Relaxed structures from a DFT study of an adlayer of EtCp on Al-terminated Ni2Al3(10-11)

They can include metastable forms and reference structures, such as a clean host or a free molecule. Learned potentials proposed many of the starting structures, and made any amorphous part.

A slab (Al96C42H54Ni48), relaxed in rev-vdW-DF2 with the first 80 atoms held:
240
Lattice="14.4624 0 0 -5.5086 13.3723 0 0 0 30" pbc="T T F"
Al 3.022 0.398 6
Al 11.372 2.069 6
Al 5.26 3.741 6
Al -0.852 5.412 6
Al 7.498 7.084 6
Al 1.386 8.755 6
Al 9.737 10.427 6
Al 3.625 12.099 6
Al 5.679 1.039 6.107
Al 8.526 1.554 6.054
Al -0.432 2.711 6.107
Al 2.414 3.226 6.054
Al 7.918 4.382 6.107
Al 10.764 4.897 6.054
Al 1.806 6.054 6.107
Al 4.652 6.569 6.054
Al 10.156 7.725 6.107
Al -1.46 8.24 6.054
Al 4.044 9.397 6.107
Al 6.891 9.912 6.054
Al -2.068 11.068 6.107
Al 0.779 11.583 6.054
Al 6.283 12.74 6.107
Al -5.333 13.255 6.054
Ni 1.365 1.507 7.418
Ni 9.716 3.178 7.418
Ni 3.604 4.85 7.418
Ni -2.508 6.521 7.418
Ni 5.842 8.193 7.418
Ni -0.27 9.864 7.418
Ni 8.081 11.536 7.418
Ni 1.969 13.207 7.418
Ni 10.133 0.478 7.528
Ni 4.022 2.149 7.528
Ni 12.372 3.821 7.528
Ni 6.26 5.492 7.528
Ni 0.148 7.164 7.528
Ni 8.498 8.835 7.528
Ni 2.386 10.507 7.528
Ni -3.725 12.178 7.528
Al 5.819 0.945 8.839
Al -0.292 2.617 8.839
Al 8.058 4.288 8.839
Al 1.946 5.96 8.839
Al 10.296 7.631 8.839
Al 4.184 9.303 8.839
Al -1.928 10.974 8.839
Al 6.423 12.646 8.839
Al 2.973 0.43 8.892
Al 8.477 1.587 8.946
Al 11.324 2.102 8.892
Al 2.365 3.258 8.946
Al 5.212 3.773 8.892
Al 10.716 4.929 8.946
Al -0.9 5.445 8.892
Al 4.604 6.601 8.946
Al 7.45 7.116 8.892
Al -1.508 8.273 8.946
Al 1.338 8.788 8.892
Al 6.843 9.944 8.946
Al 9.689 10.459 8.892
Al 0.73 11.616 8.946
Al 3.577 12.131 8.892
Al -5.381 13.287 8.946
Ni 10.275 0.383 10.257
Ni 4.163 2.054 10.257
Ni 12.514 3.726 10.257
Ni 6.402 5.397 10.257
Ni 0.29 7.069 10.257
Ni 8.64 8.74 10.257
Ni 2.529 10.412 10.257
Ni -3.583 12.083 10.257
Ni 12.932 1.025 10.366
Ni 6.82 2.696 10.366
Ni 0.708 4.368 10.366
Ni 9.058 6.04 10.366
Ni 2.946 7.711 10.366
Ni -3.166 9.383 10.366
Ni 5.185 11.054 10.366
Ni -0.927 12.726 10.366
Al -1.399 8.209 11.626
Al 6.966 9.868 11.594
Al -5.258 13.207 11.632
Al 2.9 0.472 11.684
Al 8.61 1.518 11.687
Al 2.503 3.182 11.691
Al 5.154 3.803 11.744
Al 10.81 4.813 11.671
Al -0.978 5.487 11.733
Al 4.727 6.471 11.701
Al 7.394 7.156 11.725
Al 4.15 9.328 11.699
Al 0.869 11.53 11.672
Al 3.523 12.199 11.707
Al 6.391 12.686 11.742
Al 5.771 1.003 11.772
Al 11.281 2.111 11.828
Al -0.352 2.665 11.754
Al 7.998 4.322 11.802
Al 1.874 5.993 11.759
Al 10.232 7.664 11.768
Al 1.276 8.813 11.75
Al 9.659 10.479 11.765
Al -1.993 11.015 11.759
Ni 3.087 7.622 13.093
Ni 5.383 10.937 13.147
Ni -0.775 12.642 13.105
Ni 13.135 0.919 13.218
Ni 1.29 1.599 13.187
Ni 0.857 4.255 13.209
Ni -2.635 6.574 13.234
Ni 5.708 8.196 13.197
Ni -0.357 9.94 13.176
Ni 8.061 11.56 13.199
Ni 1.895 13.271 13.186
Ni 6.972 2.594 13.261
Ni 9.624 3.194 13.274
Ni 3.478 4.91 13.253
Ni 9.218 5.921 13.255
Ni -2.995 9.272 13.253
Al 7.216 9.627 14.246
Al 3.102 0.508 14.294
Al -1.137 8.039 14.322
Al 5.197 3.709 14.384
Al -0.892 5.376 14.39
Al 7.375 6.947 14.364
Al 1.418 8.872 14.448
Al 3.545 11.956 14.371
Al -4.982 13.08 14.357
Al 10.957 4.727 14.482
Al 4.059 9.372 14.482
Al 9.793 10.466 14.536
Al 0.912 11.522 14.537
Al 6.431 12.624 14.513
Al 8.633 1.415 14.569
Al 11.433 2.067 14.59
Al 2.524 3.152 14.624
Al 1.782 6.099 14.595
Al 10.177 7.731 14.641
Al -1.974 11.092 14.632
Al 5.74 0.941 14.732
Al -0.361 2.694 14.659
Al 4.692 6.476 14.663
Al 7.975 4.335 14.756
C 9.362 0.892 16.417
C 10.915 1.079 16.353
C 2.285 6.944 16.411
C 1.923 8.449 16.402
C 0.283 11.913 16.42
C -1.177 11.451 16.535
C 6.008 13.015 16.461
H 2.371 1.793 16.615
C 3.815 6.907 16.556
C 5.744 0.053 16.697
C 1.734 2.678 16.688
H -1.272 7.773 16.714
C 10.095 8.108 16.729
C 3.189 9.15 16.738
H 8.162 9.284 16.692
C 4.861 12.155 16.729
C 3.657 12.805 16.66
C 0.27 2.528 16.788
H 7.918 2.959 16.768
H 10.483 3.73 16.775
C 8.231 4.008 16.844
H 6.097 9.344 16.814
H -0.179 1.532 16.864
H 9.637 7.125 16.929
C 4.242 8.259 16.907
C 9.227 9.284 16.9
H 4.986 11.095 16.946
H 2.7 12.356 16.927
H -1.279 10.448 16.973
H 8.133 13.169 16.957
H 5.434 4.76 17.147
H 1.084 8.731 17.059
H 3.202 10.185 17.077
H 6.636 0.466 17.193
H 8.896 1.487 17.218
H 11.243 1.692 17.207
C 9.635 4.294 17.16
H 4.214 6.129 17.213
H 1.782 6.421 17.233
H 0.903 11.389 17.178
H 7.385 11.635 17.338
C -1.847 12.532 17.277
C 4.474 0.249 17.43
H 6.248 7.689 17.384
C 7.205 12.726 17.369
C 2.08 3.814 17.457
H -2.186 6.523 17.513
C -3.159 8.43 17.493
C 5.604 8.584 17.453
H 3.088 4.208 17.571
H 12.4 4.548 17.594
C -1.929 7.591 17.603
C -0.179 3.564 17.676
C 9.893 10.227 17.673
H -2.86 12.469 17.68
H 4.349 2.35 17.798
C 7.459 4.792 17.806
H 12.312 2.844 17.979
C 0.92 4.357 18.028
H 9.502 11.199 17.973
C 6.018 4.522 18.061
C 9.671 5.266 18.14
C -3.309 9.688 18.052
H 5.914 3.432 18.17
C 12.894 3.752 18.181
C 4.215 1.4 18.343
C 8.328 5.581 18.535
H 10.562 5.716 18.573
H 3.17 1.379 18.691
H 0.881 5.24 18.664
H -2.579 10.206 18.669
C 7.031 13.159 18.828
H 12.429 0.876 18.924
H -0.196 7.209 18.862
C -1.091 7.847 18.855
H -0.747 8.892 18.901
C 5.57 9.106 18.896
H 5.02 10.056 18.966
H 5.512 6.292 19.239
H 6.208 1.427 19.268
C 5.433 5.198 19.296
H 8.057 6.285 19.322
H 6.594 9.273 19.265
H 6.133 12.696 19.267
H 4.369 4.945 19.428
H 7.9 12.859 19.435
C 5.149 1.375 19.564
H 5.074 8.389 19.566
C -1.646 4.081 19.675
H -1.673 7.646 19.767
H -1.161 5.039 19.909
H 11.769 4.143 20
H 5.009 0.445 20.134
H 4.942 2.224 20.232
H 5.968 4.873 20.201
H -1.147 3.301 20.269

A slab (Al96C42H54Ni48), relaxed in rev-vdW-DF2 with the first 80 atoms held:
240
Lattice="14.4624 0 0 -5.5086 13.3723 0 0 0 30" pbc="T T F"
Al 3.022 0.398 6
Al 11.372 2.069 6
Al 5.26 3.741 6
Al -0.852 5.412 6
Al 7.498 7.084 6
Al 1.386 8.755 6
Al 9.737 10.427 6
Al 3.625 12.099 6
Al 5.679 1.039 6.107
Al 8.526 1.554 6.054
Al -0.432 2.711 6.107
Al 2.414 3.226 6.054
Al 7.918 4.382 6.107
Al 10.764 4.897 6.054
Al 1.806 6.054 6.107
Al 4.652 6.569 6.054
Al 10.156 7.725 6.107
Al -1.46 8.24 6.054
Al 4.044 9.397 6.107
Al 6.891 9.912 6.054
Al -2.068 11.068 6.107
Al 0.779 11.583 6.054
Al 6.283 12.74 6.107
Al -5.333 13.255 6.054
Ni 1.365 1.507 7.418
Ni 9.716 3.178 7.418
Ni 3.604 4.85 7.418
Ni -2.508 6.521 7.418
Ni 5.842 8.193 7.418
Ni -0.27 9.864 7.418
Ni 8.081 11.536 7.418
Ni 1.969 13.207 7.418
Ni 10.133 0.478 7.528
Ni 4.022 2.149 7.528
Ni 12.372 3.821 7.528
Ni 6.26 5.492 7.528
Ni 0.148 7.164 7.528
Ni 8.498 8.835 7.528
Ni 2.386 10.507 7.528
Ni -3.725 12.178 7.528
Al 5.819 0.945 8.839
Al -0.292 2.617 8.839
Al 8.058 4.288 8.839
Al 1.946 5.96 8.839
Al 10.296 7.631 8.839
Al 4.184 9.303 8.839
Al -1.928 10.974 8.839
Al 6.423 12.646 8.839
Al 2.973 0.43 8.892
Al 8.477 1.587 8.946
Al 11.324 2.102 8.892
Al 2.365 3.258 8.946
Al 5.212 3.773 8.892
Al 10.716 4.929 8.946
Al -0.9 5.445 8.892
Al 4.604 6.601 8.946
Al 7.45 7.116 8.892
Al -1.508 8.273 8.946
Al 1.338 8.788 8.892
Al 6.843 9.944 8.946
Al 9.689 10.459 8.892
Al 0.73 11.616 8.946
Al 3.577 12.131 8.892
Al -5.381 13.287 8.946
Ni 10.275 0.383 10.257
Ni 4.163 2.054 10.257
Ni 12.514 3.726 10.257
Ni 6.402 5.397 10.257
Ni 0.29 7.069 10.257
Ni 8.64 8.74 10.257
Ni 2.529 10.412 10.257
Ni -3.583 12.083 10.257
Ni 12.932 1.025 10.366
Ni 6.82 2.696 10.366
Ni 0.708 4.368 10.366
Ni 9.058 6.04 10.366
Ni 2.946 7.711 10.366
Ni -3.166 9.383 10.366
Ni 5.185 11.054 10.366
Ni -0.927 12.726 10.366
Al 2.484 3.183 11.63
Al 6.961 9.869 11.63
Al 2.925 0.487 11.687
Al 5.823 0.96 11.712
Al 8.595 1.483 11.706
Al 11.222 2.113 11.693
Al -0.349 2.661 11.749
Al 8.023 4.301 11.719
Al 10.881 4.853 11.704
Al 1.925 5.972 11.71
Al 4.748 6.499 11.684
Al 7.402 7.173 11.687
Al 10.3 7.646 11.712
Al -1.39 8.169 11.706
Al 1.237 8.799 11.693
Al 4.128 9.347 11.749
Al -1.963 10.988 11.719
Al 0.896 11.539 11.704
Al 6.402 12.658 11.71
Al -5.237 13.185 11.684
Al 5.16 3.786 11.782
Al 9.637 10.472 11.782
Al -0.905 5.494 11.857
Al 3.571 12.18 11.857
Ni 9.186 5.956 13.127
Ni -0.799 12.642 13.127
Ni 13.105 0.94 13.161
Ni 1.287 1.541 13.18
Ni 6.999 2.6 13.247
Ni 9.624 3.244 13.222
Ni 0.878 4.242 13.204
Ni 3.12 7.626 13.161
Ni 5.764 8.227 13.18
Ni -2.987 9.286 13.247
Ni -0.362 9.931 13.222
Ni 5.355 10.928 13.204
Ni 3.506 4.948 13.293
Ni -2.583 6.595 13.325
Ni 7.982 11.634 13.293
Ni 1.894 13.282 13.325
Al 11.634 2.514 14.237
Al 1.648 9.201 14.237
Al 2.941 0.312 14.305
Al 2.76 2.997 14.336
Al 7.418 6.998 14.305
Al 7.237 9.683 14.336
Al 1.665 6.2 14.404
Al 6.142 12.886 14.404
Al 5.545 1.125 14.451
Al 5.329 3.864 14.46
Al 10.022 7.812 14.451
Al 9.806 10.55 14.46
Al 8.729 1.464 14.619
Al 7.948 4.398 14.562
Al -1.068 5.12 14.621
Al 4.742 6.511 14.63
Al -1.257 8.15 14.619
Al -2.038 11.084 14.562
Al 3.409 11.806 14.621
Al -5.244 13.197 14.63
Al -0.243 2.594 14.666
Al 10.709 4.951 14.654
Al 4.234 9.28 14.666
Al 0.724 11.637 14.654
C 0.651 6.61 16.112
C 5.128 13.297 16.112
C 9.719 1.143 16.414
C -0.267 7.829 16.414
C -0.261 5.435 16.515
C 4.216 12.121 16.515
H 10.299 2.066 16.614
H 0.313 8.752 16.614
H 1.38 0.113 16.741
C 0.175 2.002 16.739
H 5.857 6.799 16.741
C 4.652 8.688 16.739
C 0.377 0.543 16.79
H 1.049 2.667 16.772
H 0.311 4.538 16.786
C 10.199 5.087 16.752
H 1.49 6.66 16.837
C 4.854 7.229 16.79
H 5.526 9.353 16.772
H 4.788 11.225 16.786
C 0.213 11.773 16.752
H 5.967 13.346 16.837
H 8.642 3.468 16.928
C 8.863 4.531 16.871
H -1.343 10.155 16.928
C -1.123 11.217 16.871
H 11.086 4.51 17.033
H 1.101 11.196 17.033
H 3.141 1.894 17.086
C 10.071 6.48 17.086
H 7.618 8.579 17.087
C 0.086 13.166 17.086
H 6.435 0.48 17.172
H 10.912 7.166 17.172
H 4.157 4.596 17.257
C 8 5.563 17.279
H 8.633 11.282 17.257
C -1.985 12.249 17.279
C 4.262 0.088 17.411
C 8.738 6.774 17.411
H 6.942 5.419 17.491
H -3.043 12.106 17.491
C 8.924 0.671 17.598
C 13.498 2.258 17.571
C -1.065 6 17.62
C 3.849 6.681 17.628
C -1.061 7.357 17.598
C 3.512 8.944 17.571
C 3.412 12.687 17.62
C 8.325 13.367 17.628
H 13.071 3.243 17.753
H 3.086 9.929 17.753
C 3.755 1.42 17.879
C 8.231 8.106 17.879
H 4.62 2.093 18.01
H 7.422 2.151 18.039
C 3.723 5.247 18.038
H -2.563 8.837 18.039
H 9.097 8.779 18.01
C 8.199 11.933 18.038
C 13.004 1.055 18.069
H 2.655 4.974 18.123
C 3.019 7.741 18.069
H 7.131 11.661 18.123
H -1.614 5.399 18.349
H 2.863 12.085 18.349
C 8.228 1.589 18.56
C -1.758 8.275 18.56
H 12.11 0.939 18.683
H 2.125 7.625 18.683
H 8.94 2.372 18.883
H -1.045 9.058 18.883
H 2.053 0.708 19.055
H 6.53 7.394 19.055
C 2.941 1.346 19.175
C 7.417 8.032 19.175
H 5.499 5.199 19.321
H -4.487 11.886 19.321
C 4.422 4.978 19.382
C 8.899 11.664 19.382
H 6.862 0.176 19.524
H 2.584 2.344 19.471
H 11.339 6.862 19.524
H 7.061 9.03 19.472
H 4.31 3.926 19.681
H 8.786 10.612 19.681
C 7.637 0.909 19.795
C -2.349 7.595 19.795
H 3.546 0.936 19.997
H 8.023 7.621 19.997
H 3.998 5.608 20.177
H 8.474 12.294 20.177
H 8.417 0.38 20.362
H -1.569 7.066 20.361
H 7.176 1.652 20.462
H -2.81 8.339 20.462

A slab (Al96C42H54Ni48), relaxed in rev-vdW-DF2 with the first 80 atoms held:
240
Lattice="14.4624 0 0 -5.5086 13.3723 0 0 0 30" pbc="T T F"
Al 3.022 0.398 6
Al 11.372 2.069 6
Al 5.26 3.741 6
Al -0.852 5.412 6
Al 7.498 7.084 6
Al 1.386 8.755 6
Al 9.737 10.427 6
Al 3.625 12.099 6
Al 5.679 1.039 6.107
Al 8.526 1.554 6.054
Al -0.432 2.711 6.107
Al 2.414 3.226 6.054
Al 7.918 4.382 6.107
Al 10.764 4.897 6.054
Al 1.806 6.054 6.107
Al 4.652 6.569 6.054
Al 10.156 7.725 6.107
Al -1.46 8.24 6.054
Al 4.044 9.397 6.107
Al 6.891 9.912 6.054
Al -2.068 11.068 6.107
Al 0.779 11.583 6.054
Al 6.283 12.74 6.107
Al -5.333 13.255 6.054
Ni 1.365 1.507 7.418
Ni 9.716 3.178 7.418
Ni 3.604 4.85 7.418
Ni -2.508 6.521 7.418
Ni 5.842 8.193 7.418
Ni -0.27 9.864 7.418
Ni 8.081 11.536 7.418
Ni 1.969 13.207 7.418
Ni 10.133 0.478 7.528
Ni 4.022 2.149 7.528
Ni 12.372 3.821 7.528
Ni 6.26 5.492 7.528
Ni 0.148 7.164 7.528
Ni 8.498 8.835 7.528
Ni 2.386 10.507 7.528
Ni -3.725 12.178 7.528
Al 5.819 0.945 8.839
Al -0.292 2.617 8.839
Al 8.058 4.288 8.839
Al 1.946 5.96 8.839
Al 10.296 7.631 8.839
Al 4.184 9.303 8.839
Al -1.928 10.974 8.839
Al 6.423 12.646 8.839
Al 2.973 0.43 8.892
Al 8.477 1.587 8.946
Al 11.324 2.102 8.892
Al 2.365 3.258 8.946
Al 5.212 3.773 8.892
Al 10.716 4.929 8.946
Al -0.9 5.445 8.892
Al 4.604 6.601 8.946
Al 7.45 7.116 8.892
Al -1.508 8.273 8.946
Al 1.338 8.788 8.892
Al 6.843 9.944 8.946
Al 9.689 10.459 8.892
Al 0.73 11.616 8.946
Al 3.577 12.131 8.892
Al -5.381 13.287 8.946
Ni 10.275 0.383 10.257
Ni 4.163 2.054 10.257
Ni 12.514 3.726 10.257
Ni 6.402 5.397 10.257
Ni 0.29 7.069 10.257
Ni 8.64 8.74 10.257
Ni 2.529 10.412 10.257
Ni -3.583 12.083 10.257
Ni 12.932 1.025 10.366
Ni 6.82 2.696 10.366
Ni 0.708 4.368 10.366
Ni 9.058 6.04 10.366
Ni 2.946 7.711 10.366
Ni -3.166 9.383 10.366
Ni 5.185 11.054 10.366
Ni -0.927 12.726 10.366
Al -1.398 8.213 11.634
Al 6.966 9.875 11.591
Al -5.252 13.203 11.644
Al 2.92 0.472 11.736
Al 8.589 1.488 11.676
Al 11.221 2.149 11.653
Al 2.491 3.181 11.663
Al 5.157 3.787 11.746
Al 10.834 4.843 11.69
Al -0.971 5.496 11.739
Al 4.739 6.476 11.685
Al 7.397 7.159 11.717
Al 4.154 9.323 11.699
Al 0.874 11.542 11.678
Al 5.782 1 11.774
Al -0.362 2.663 11.766
Al 7.995 4.326 11.778
Al 1.879 5.989 11.755
Al 10.238 7.672 11.772
Al 1.28 8.815 11.757
Al 9.647 10.487 11.767
Al -1.991 11.018 11.762
Al 3.551 12.177 11.778
Al 6.372 12.694 11.765
Ni 3.094 7.606 13.09
Ni 5.383 10.927 13.134
Ni -0.787 12.656 13.127
Ni 13.137 0.899 13.219
Ni 1.296 1.584 13.214
Ni 9.616 3.222 13.21
Ni 0.868 4.25 13.229
Ni 3.52 4.917 13.217
Ni 9.225 5.934 13.238
Ni 5.718 8.189 13.196
Ni -0.358 9.934 13.179
Ni 8.027 11.584 13.225
Ni 1.919 13.276 13.192
Ni 7.028 2.578 13.284
Ni -2.638 6.567 13.274
Ni -3.005 9.282 13.255
Al 11.446 2.153 14.249
Al 7.195 9.648 14.244
Al 7.388 6.953 14.348
Al -1.135 8.037 14.333
Al 3.073 0.453 14.428
Al 5.293 3.78 14.392
Al -0.9 5.366 14.426
Al -5.032 13.092 14.408
Al 2.672 3.101 14.469
Al 1.428 8.871 14.464
Al 4.074 9.355 14.478
Al 9.779 10.492 14.521
Al 0.9 11.525 14.533
Al 3.53 11.924 14.465
Al 8.81 1.364 14.572
Al -0.336 2.676 14.63
Al 10.875 4.76 14.595
Al 1.799 6.069 14.585
Al 10.178 7.755 14.643
Al -1.953 11.053 14.645
Al 6.36 12.664 14.598
Al 5.804 0.954 14.687
Al 7.993 4.346 14.709
Al 4.701 6.483 14.653
C 4.083 12.566 16.309
C 2.309 6.867 16.409
C 1.949 8.379 16.397
C 0.283 11.958 16.429
C 9.305 0.688 16.546
C -1.177 11.505 16.547
C 5.61 12.491 16.515
C 5.753 0.101 16.641
H 10.755 3.467 16.621
C 3.832 6.825 16.586
H 8.035 9.097 16.633
C -0.462 2.816 16.706
H 8.245 2.958 16.684
C 8.578 4.005 16.749
C 10.085 8.159 16.733
C 3.237 9.08 16.689
H 13.308 1.966 16.792
H -1.216 8.281 16.791
H 5.974 11.493 16.823
C 10.029 4.242 16.871
H 12.488 4.496 16.871
C 4.265 8.171 16.917
C 9.087 9.227 16.856
H 6.043 9.352 16.872
H 8.311 0.865 16.988
H 9.748 7.138 16.964
H 3.286 10.122 17.013
C -0.97 4.138 17.066
H 1.143 8.664 17.094
H -1.302 10.554 17.076
H 3.575 11.996 17.121
C -1.886 12.659 17.134
H 6.613 0.517 17.182
H 4.235 6.012 17.201
H 1.79 6.323 17.208
H 0.936 11.453 17.166
C 4.447 0.377 17.253
H 1.456 1.834 17.344
H 6.039 5.462 17.268
H 4.3 2.513 17.374
C 0.835 2.729 17.36
H 6.299 7.688 17.408
C 11.404 0.195 17.492
C 10.394 1.111 17.462
H -2.015 6.88 17.465
C 5.603 8.54 17.482
C -3.214 8.654 17.473
H -2.923 12.635 17.477
C -1.897 7.962 17.621
C 9.641 10.291 17.555
H 13.528 0.159 17.784
C -0.023 4.782 17.837
C 7.963 4.798 17.792
H 9.134 11.225 17.8
H 6.075 3.831 17.89
C 10.216 5.14 17.931
C 4.167 1.621 18.02
C 1.1 3.916 18.038
C -3.507 9.917 17.961
H 10.348 2.001 18.09
C 6.499 4.837 18.056
H -0.121 5.785 18.245
H 3.12 1.618 18.348
H 3.166 4.476 18.266
H 11.175 5.49 18.31
C 12.6 0.149 18.394
C 8.958 5.504 18.466
H -2.844 10.545 18.55
C 2.289 4.247 18.9
C -1.184 8.248 18.945
C 5.504 9.036 18.933
H 7.099 12.524 18.877
H 6.136 1.786 18.987
H 12.692 2.242 19.029
H -0.201 7.756 18.985
H 4.922 9.967 18.987
H -1.012 9.325 19.084
C 5.071 1.732 19.259
H 8.806 6.221 19.272
H 6.508 9.233 19.338
C 6.113 5.352 19.44
H 1.929 6.363 19.358
C 12.665 1.233 19.467
H 2.569 3.352 19.475
H 5.021 5.386 19.557
H 6.495 6.369 19.61
H 5.011 8.29 19.573
H 4.829 2.632 19.843
H -1.785 7.892 19.796
H 4.938 0.855 19.91
C 2.056 5.402 19.878
H 13.566 1.115 20.086
H 11.787 1.175 20.128
H 6.524 4.705 20.229
H 1.158 5.225 20.49
H 2.91 5.51 20.562

A slab (Al96C42H54Ni48), relaxed in rev-vdW-DF2 with the first 80 atoms held:
240
Lattice="14.4624 0 0 -5.5086 13.3723 0 0 0 30" pbc="T T F"
Al 3.022 0.398 6
Al 11.372 2.069 6
Al 5.26 3.741 6
Al -0.852 5.412 6
Al 7.498 7.084 6
Al 1.386 8.755 6
Al 9.737 10.427 6
Al 3.625 12.099 6
Al 5.679 1.039 6.107
Al 8.526 1.554 6.054
Al -0.432 2.711 6.107
Al 2.414 3.226 6.054
Al 7.918 4.382 6.107
Al 10.764 4.897 6.054
Al 1.806 6.054 6.107
Al 4.652 6.569 6.054
Al 10.156 7.725 6.107
Al -1.46 8.24 6.054
Al 4.044 9.397 6.107
Al 6.891 9.912 6.054
Al -2.068 11.068 6.107
Al 0.779 11.583 6.054
Al 6.283 12.74 6.107
Al -5.333 13.255 6.054
Ni 1.365 1.507 7.418
Ni 9.716 3.178 7.418
Ni 3.604 4.85 7.418
Ni -2.508 6.521 7.418
Ni 5.842 8.193 7.418
Ni -0.27 9.864 7.418
Ni 8.081 11.536 7.418
Ni 1.969 13.207 7.418
Ni 10.133 0.478 7.528
Ni 4.022 2.149 7.528
Ni 12.372 3.821 7.528
Ni 6.26 5.492 7.528
Ni 0.148 7.164 7.528
Ni 8.498 8.835 7.528
Ni 2.386 10.507 7.528
Ni -3.725 12.178 7.528
Al 5.819 0.945 8.839
Al -0.292 2.617 8.839
Al 8.058 4.288 8.839
Al 1.946 5.96 8.839
Al 10.296 7.631 8.839
Al 4.184 9.303 8.839
Al -1.928 10.974 8.839
Al 6.423 12.646 8.839
Al 2.973 0.43 8.892
Al 8.477 1.587 8.946
Al 11.324 2.102 8.892
Al 2.365 3.258 8.946
Al 5.212 3.773 8.892
Al 10.716 4.929 8.946
Al -0.9 5.445 8.892
Al 4.604 6.601 8.946
Al 7.45 7.116 8.892
Al -1.508 8.273 8.946
Al 1.338 8.788 8.892
Al 6.843 9.944 8.946
Al 9.689 10.459 8.892
Al 0.73 11.616 8.946
Al 3.577 12.131 8.892
Al -5.381 13.287 8.946
Ni 10.275 0.383 10.257
Ni 4.163 2.054 10.257
Ni 12.514 3.726 10.257
Ni 6.402 5.397 10.257
Ni 0.29 7.069 10.257
Ni 8.64 8.74 10.257
Ni 2.529 10.412 10.257
Ni -3.583 12.083 10.257
Ni 12.932 1.025 10.366
Ni 6.82 2.696 10.366
Ni 0.708 4.368 10.366
Ni 9.058 6.04 10.366
Ni 2.946 7.711 10.366
Ni -3.166 9.383 10.366
Ni 5.185 11.054 10.366
Ni -0.927 12.726 10.366
Al 2.483 3.18 11.628
Al 6.96 9.866 11.63
Al 2.927 0.487 11.691
Al 5.824 0.959 11.71
Al 8.595 1.485 11.705
Al 11.222 2.113 11.695
Al -0.349 2.661 11.748
Al 8.023 4.304 11.722
Al 10.881 4.854 11.707
Al 1.926 5.971 11.709
Al 4.75 6.499 11.683
Al 7.406 7.172 11.692
Al 10.298 7.648 11.717
Al -1.391 8.168 11.706
Al 1.237 8.798 11.693
Al 4.128 9.347 11.749
Al -1.963 10.988 11.721
Al 0.894 11.538 11.704
Al 6.406 12.655 11.703
Al -5.236 13.185 11.688
Al 5.159 3.785 11.779
Al 9.635 10.471 11.781
Al -0.905 5.494 11.857
Al 3.57 12.181 11.854
Ni 9.187 5.958 13.132
Ni -0.804 12.642 13.127
Ni 13.1 0.942 13.158
Ni 1.284 1.539 13.183
Ni 6.999 2.603 13.245
Ni 9.624 3.248 13.223
Ni 0.881 4.239 13.199
Ni 3.124 7.625 13.16
Ni 5.768 8.227 13.179
Ni -2.984 9.286 13.25
Ni -0.362 9.928 13.221
Ni 5.352 10.925 13.199
Ni 3.509 4.944 13.289
Ni -2.583 6.596 13.332
Ni 7.98 11.636 13.297
Ni 1.89 13.28 13.323
Al 11.635 2.524 14.237
Al 1.652 9.202 14.234
Al 2.929 0.302 14.313
Al 2.763 2.992 14.333
Al 7.425 7.006 14.315
Al 7.233 9.687 14.34
Al 5.536 1.131 14.442
Al 1.679 6.192 14.401
Al 6.121 12.894 14.384
Al 5.33 3.864 14.455
Al 10.027 7.819 14.458
Al 9.808 10.557 14.457
Al 8.722 1.463 14.611
Al 7.951 4.399 14.573
Al -1.068 5.117 14.613
Al 4.749 6.507 14.626
Al -1.245 8.142 14.621
Al -2.033 11.079 14.57
Al 3.4 11.796 14.611
Al -5.261 13.203 14.643
Al -0.242 2.596 14.664
Al 10.705 4.959 14.668
Al 4.239 9.275 14.668
Al 0.72 11.638 14.652
C 0.677 6.594 16.11
C 5.102 13.291 16.092
C 9.696 1.137 16.407
C -0.234 7.816 16.413
C -0.244 5.419 16.499
C 4.199 12.111 16.501
H 10.283 2.053 16.614
H 0.351 8.737 16.605
C 0.182 1.977 16.747
H 5.87 6.797 16.736
C 4.665 8.687 16.737
C 0.187 11.736 16.747
H 1.278 0.032 16.808
C 0.293 0.504 16.782
H 1.089 2.597 16.768
H 0.325 4.519 16.765
C 8.826 4.463 16.83
C 10.156 5.05 16.767
H 1.51 6.634 16.842
C 4.869 7.228 16.787
H 5.543 9.348 16.775
C -1.151 11.173 16.846
H 4.779 11.22 16.774
H 5.948 13.346 16.806
H 8.632 3.394 16.862
H -1.363 10.108 16.897
H 11.047 4.47 17.031
H 1.074 11.153 17.018
H 7.516 11.477 16.961
H 3.114 1.84 17.133
C 0.055 13.118 17.115
H 6.4 0.436 17.203
C 10.004 6.416 17.187
H 4.23 4.599 17.279
C 7.946 5.457 17.298
H 10.837 7.103 17.32
H 7.915 8.668 17.264
C -2.014 12.195 17.285
C 4.23 0.031 17.442
H 6.886 5.295 17.491
C 8.659 6.666 17.514
H -3.072 12.046 17.497
C 13.692 0.019 17.605
C 8.903 0.658 17.589
C -0.947 2.3 17.559
C -1.049 5.984 17.601
C 3.866 6.678 17.627
C -1.03 7.341 17.593
C 3.526 8.941 17.572
C 3.393 12.673 17.605
H -1.312 3.307 17.747
H 3.098 9.924 17.757
C 3.717 1.354 17.926
C 7.893 11.951 17.895
C 12.935 1.127 18.043
H 7.392 2.125 18.046
C 3.747 5.244 18.036
H 4.581 2.025 18.08
H 2.682 4.949 18.07
C 3.035 7.737 18.07
C 8.101 7.939 18.081
H -2.369 8.947 18.126
H 8.841 11.421 18.101
H -1.619 5.396 18.327
H 2.844 12.068 18.332
H 7.117 7.729 18.532
H 12.026 1.078 18.642
C 8.207 1.568 18.559
C -1.69 8.219 18.611
H 2.143 7.621 18.686
H 9.948 8.954 18.657
H 5.926 12.202 18.812
H 8.915 2.358 18.874
H -0.009 9.603 18.883
C 6.89 11.715 19.023
H 2.006 0.615 19.073
C 9.024 8.582 19.121
C 2.888 1.258 19.21
H 6.691 10.641 19.151
H -2.33 7.596 19.259
C 4.386 4.996 19.414
H 5.452 5.268 19.409
H 6.865 0.142 19.536
H 2.522 2.25 19.517
C -0.688 8.984 19.488
H 8.533 9.431 19.616
H 4.304 3.938 19.701
C 7.636 0.881 19.799
H 9.308 7.853 19.895
H 3.487 0.841 20.034
H 7.267 12.109 19.98
H -0.075 8.279 20.07
H 3.892 5.601 20.189
H -1.208 9.652 20.192
H 8.428 0.358 20.356
H 7.176 1.62 20.472
